First-principles data

[DFT-r2SCAN] K atom dissolved interstitially in amorphous TiSi2O6, charge +1, mean over cells (remark: a learned potential made the glass): Q_Bader(K) at the initial minimum of the migration path = 0.92 e, net magnetic moment (spin) before the hop = 0 μB, first-neighbor distance of K at the starting point of the migration path = 2.79 Å, initial-state strain energy of the glass matrix for migration = 0.26 eV
[DFT-r2SCAN] atomic K incorporated interstitially in a-C:H ([H] = 36 at.%), charge 0, mean over cells (remark: the glass is a bond-switching model; charge or spin leaves the guest in some cells; an electronic state is unsure): Q_Bader(K) at the initial minimum of the migration path = 0.84 e, net magnetic moment (spin) before the hop = 1 μB, first-neighbor distance of K at the starting point of the migration path = 2.62 Å, initial-state strain energy of the glass matrix for migration = -0.03 eV
[DFT-r2SCAN] K atom dissolved interstitially in amorphous MgSiO3, charge +1, mean over cells (remark: a learned potential made the glass): q_Bader(K) at the migration saddle = 0.84 e, transition-state total magnetic moment for migration = 0 μB, NN distance of K (migration transition state, TS) = 2.43 Å, E_strain of the glass (transition state of migration) = 2.05 eV
[r²SCAN+rVV10] K single atom on pristine 1T-phase PtS2 monolayer, free-standing, where it lands: atoms-in-molecules (AIM) charge on K = 0.89 e, shortest K–S interatomic distance = 3.12 Å
[DFT-r2SCAN] an extra K atom in hydrogenated amorphous silicon carbonitride (SiCN:H) with 21% H, charge +1, mean over cells (remark: the glass is a bond-switching model): q_Bader(K) at the migration saddle = 0.80 e, transition-state total magnetic moment for migration = 0 μB, NN distance of K (migration transition state, TS) = 2.06 Å, E_strain of the glass (transition state of migration) = 0.94 eV
[DFT-r2SCAN] interstitial K in amorphous BN with sp²-hybridized bonding, charge +1, mean over cells (remark: the glass is a bond-switching model; the guest binds to a flaw of the glass in some cells): Q_Bader(K) at the initial minimum of the migration path = 0.87 e, net magnetic moment (spin) before the hop = 0 μB, first-neighbor distance of K at the starting point of the migration path = 2.73 Å, initial-state strain energy of the glass matrix for migration = -2.84 eV
[DFT-r2SCAN] an extra K atom in hydrogenated amorphous silicon nitride (SiN:H) with 20% H, charge 0, mean over cells (remark: the glass is a bond-switching model; charge or spin leaves the guest in some cells; the guest binds to a flaw of the glass in some cells): Q_Bader(K) at the initial minimum of the migration path = 0.83 e, net magnetic moment (spin) before the hop = 1 μB, first-neighbor distance of K at the starting point of the migration path = 2.58 Å, initial-state strain energy of the glass matrix for migration = 2.06 eV
[r²SCAN (VASP)] Si in Fd-3m, interstitial K at the coherent twin boundary on (111), charge +1: potassium Bader net charge at the most energetically favourable site within the fault = 0.6 e, distance from K to its nearest Si neighbour at the most energetically favourable site in the fault = 2.695 Å, net atomic charge of K from Bader analysis, far from the fault = 0.5 e, minimum K–Si distance far from the fault plane = 2.587 Å
[r²SCAN+rVV10] one K atom on free-standing monolayer 1H-WS2 with two neighbouring S vacancies in the upper face, where it lands from above: atoms-in-molecules (AIM) charge on K = 0.88 e, Hirshfeld magnetic moment of K = 0.01 μB, total spin moment M_tot = 1 μB, shortest K–S interatomic distance = 3.35 Å, shortest K–W interatomic distance = 3.71 Å
[DFT-r2SCAN] an extra K atom in fluorosilicate glass (SiOF) with 7% F, charge +1, mean over cells (remark: the glass is a bond-switching model): q_Bader(K) at the migration saddle = 0.90 e, transition-state total magnetic moment for migration = 0 μB, NN distance of K (migration transition state, TS) = 2.51 Å, E_strain of the glass (transition state of migration) = 0.63 eV
[r²SCAN+rVV10] single K atom on freestanding h-BN monolayer with a 21.8° tilt grain boundary of pentagon-heptagon (5-7) pairs containing N-N bonds, where it lands from below: atoms-in-molecules (AIM) charge on K = 0.17 e, Hirshfeld magnetic moment of K = 0.76 μB, total spin moment M_tot = 1 μB, shortest K–N interatomic distance = 3.08 Å
[r²SCAN+rVV10] one K atom on suspended single-layer 1H-MoTe2 with two vertically aligned Te vacancies, one per face, where it lands: atoms-in-molecules (AIM) charge on K = 0.86 e, Hirshfeld magnetic moment of K = 0.00 μB, total spin moment M_tot = 1 μB, shortest K–Te interatomic distance = 3.72 Å, shortest K–Mo interatomic distance = 3.75 Å
[rev-vdW-DF2] K adatom on a free-standing 1H-NbS2 monolayer containing a single top-layer S vacancy, where it lands from below: atoms-in-molecules (AIM) charge on K = 0.89 e, Hirshfeld magnetic moment of K = 0.00 μB, total spin moment M_tot = 0 μB, shortest K–S interatomic distance = 3.09 Å
[DFT-r2SCAN] K atom dissolved interstitially in amorphous MgAl2O4, charge +1, mean over cells (remark: a learned potential made the glass): Q_Bader(K) at the initial minimum of the migration path = 0.82 e, net magnetic moment (spin) before the hop = 0 μB, first-neighbor distance of K at the starting point of the migration path = 2.59 Å, initial-state strain energy of the glass matrix for migration = 1.31 eV
[r²SCAN+rVV10] one K atom on free-standing monolayer 1H-WSe2 with one W vacancy, where it lands from below: atoms-in-molecules (AIM) charge on K = 0.88 e, Hirshfeld magnetic moment of K = 0.00 μB, total spin moment M_tot = 1 μB, shortest K–Se interatomic distance = 3.14 Å
[r²SCAN+rVV10] single K atom on suspended single-layer GaS with one V_S in the top face, where it lands from above: atoms-in-molecules (AIM) charge on K = 0.89 e, Hirshfeld magnetic moment of K = 0.01 μB, total spin moment M_tot = 1 μB, shortest K–S interatomic distance = 3.21 Å, shortest K–Ga interatomic distance = 3.53 Å